Simulation summary

PET-MAD-S 1.6 (machine-learned potential) run on CsCl-type MgSc finished: volume = 23.4 Å³/atom